DFT results

Within DFT (r2SCAN), a Si<sub>Hf</sub>-Ta<sub>Hf</sub> pair in ordered Hf<sub>0.5</sub>Zr<sub>0.5</sub>O<sub>2</sub> (No. 7) (polar orthorhombic phase, Hf and Zr in alternate (001) planes, charge -1, C1 symmetry, atom: the defect's Si, with 3 O as neighbours) is found to have a highest local vibrational mode (LVM) frequency with only this atom allowed to move of 450 cm^-1, a second-highest vibrational wavenumber from the single-atom partial Hessian (all other atoms frozen) of 398 cm^-1 and an Einstein-oscillator wavenumber ν̃_E for one atom vibrating along its axis of smallest force constant in an otherwise rigid lattice of 372 cm^-1.
Within DFT (r2SCAN), a Ga<sub>Si</sub>-F<sub>i</sub> pair in 4H-CSi (No. 186) (4H polytype, charge 0, Cs symmetry, atom: the defect's F, with 1 C and 1 Ga as neighbours) is found to have a highest local vibrational mode (LVM) frequency with only this atom allowed to move of 759 cm^-1, a second-highest vibrational wavenumber from the single-atom partial Hessian (all other atoms frozen) of 317 cm^-1 and an Einstein-oscillator wavenumber ν̃_E for one atom vibrating along its axis of smallest force constant in an otherwise rigid lattice of 177 cm^-1.
A Si<sub>Ga</sub>-V<sub>Ga</sub> pair in wurtzite GaN (No. 186) (charge 0, C1 symmetry, atom: the defect's Si, with 4 N as neighbours) was studied in DFT (r2SCAN) (remark: the ground state's spin is unsure), where its highest local vibrational mode (LVM) frequency with only this atom allowed to move equals 609 cm^-1, its second-highest vibrational wavenumber from the single-atom partial Hessian (all other atoms frozen) equals 517 cm^-1 and its Einstein-oscillator wavenumber ν̃_E for one atom vibrating along its axis of smallest force constant in an otherwise rigid lattice equals 504 cm^-1.
Within DFT (r2SCAN), a Nb<sub>Zr</sub>-Si<sub>Zr</sub> pair in m-O<sub>2</sub>Zr (charge +1, C1 symmetry, atom: the defect's Si, with 4 O as neighbours) is found to have a highest local vibrational mode (LVM) frequency with only this atom allowed to move of 634 cm^-1, a second-highest vibrational wavenumber from the single-atom partial Hessian (all other atoms frozen) of 609 cm^-1 and an Einstein-oscillator wavenumber ν̃_E for one atom vibrating along its axis of smallest force constant in an otherwise rigid lattice of 508 cm^-1.
Within PBEsol at r2SCAN's lattice, a Be<sub>B</sub>-C<sub>B</sub> pair in cubic BN (No. 216) (charge 0, Cs symmetry, atom: the defect's C, with 4 N as neighbours) is found to have a highest local vibrational mode (LVM) frequency with only this atom allowed to move of 982 cm^-1.